| compound | symmetry | case | method | result |
|---|---|---|---|---|
| Sc2Al4WO12 | R-3 | temperature: 300 | Boltzmann equation in PET-MAD, on a structure that the potential relaxed and DFT didn't | Tr(κ$_{L}$)/3 at room temperature (BTE, ML interatomic potential) 6.66 W m⁻¹ K⁻¹; largest principal value of the lattice thermal conductivity tensor at room temperature (machine learning interatomic potential, phonon BTE) 7.07 W m⁻¹ K⁻¹; phonon thermal conductivity κ$_{ph}$ in the direction where it is lowest, from the Boltzmann equation with an ML potential at room temperature 5.84 W m⁻¹ K⁻¹; κ$_{L}$,max/κ$_{L}$,min at room temperature (MLIP, BTE) 1.21; orientation-averaged phonon thermal conductivity at room temperature excluding phonon-isotope scattering (BTE with MLIP force constants) 6.67 W m⁻¹ K⁻¹; mean frequency-normalised phonon linewidth at room temperature from MLIP-based Boltzmann transport 1.72 % |
| Mg$_{4}$NiO$_{5}$ | P$\bar{3}$m1 | temperature: 300 | Boltzmann equation in PET-OMat, on a structure that the potential relaxed and DFT didn't | Tr(κ$_{L}$)/3 at room temperature (BTE, ML interatomic potential) 14.79 W m⁻¹ K⁻¹; orientation-averaged phonon thermal conductivity at room temperature excluding phonon-isotope scattering (BTE with MLIP force constants) 16.17 W m⁻¹ K⁻¹; mean frequency-normalised phonon linewidth at room temperature from MLIP-based Boltzmann transport 1.24 %; off-diagonal share of the lattice thermal conductivity at room temperature in an MLIP-based BTE calculation 6.94 %; fraction of the scattering of heat-carrying phonons arising from four-phonon (4ph) processes at room temperature in a Boltzmann transport calculation with a machine learning interatomic potential (MLIP) 8.9 %; MLIP-BTE mean free path Λ$_{50}$ at 50% thermal conductivity accumulation at room temperature 12.6 nm |
| ZnIn$_{3}$SnP$_{5}$ | P1 | temperature: 300 | Boltzmann equation in PET-MAD, on a structure that the potential relaxed and DFT didn't | Tr(κ$_{L}$)/3 at room temperature (BTE, ML interatomic potential) 34.09 W m⁻¹ K⁻¹; largest principal value of the lattice thermal conductivity tensor at room temperature (machine learning interatomic potential, phonon BTE) 34.85 W m⁻¹ K⁻¹; phonon thermal conductivity κ$_{ph}$ in the direction where it is lowest, from the Boltzmann equation with an ML potential at room temperature 33.35 W m⁻¹ K⁻¹; κ$_{L}$,max/κ$_{L}$,min at room temperature (MLIP, BTE) 1.04; orientation-averaged phonon thermal conductivity at room temperature excluding phonon-isotope scattering (BTE with MLIP force constants) 35.64 W m⁻¹ K⁻¹; mean frequency-normalised phonon linewidth at room temperature from MLIP-based Boltzmann transport 0.35 % |
| CsCuO | Cmcm | temperature: 300 | Boltzmann equation in PET-MAD, on a structure that the potential relaxed and DFT didn't | Tr(κ$_{L}$)/3 at room temperature (BTE, ML interatomic potential) 1.21 W m⁻¹ K⁻¹; largest principal value of the lattice thermal conductivity tensor at room temperature (machine learning interatomic potential, phonon BTE) 2.15 W m⁻¹ K⁻¹; phonon thermal conductivity κ$_{ph}$ in the direction where it is lowest, from the Boltzmann equation with an ML potential at room temperature 0.60 W m⁻¹ K⁻¹; κ$_{L}$,max/κ$_{L}$,min at room temperature (MLIP, BTE) 3.58; orientation-averaged phonon thermal conductivity at room temperature excluding phonon-isotope scattering (BTE with MLIP force constants) 1.22 W m⁻¹ K⁻¹; mean frequency-normalised phonon linewidth at room temperature from MLIP-based Boltzmann transport 6.67 % |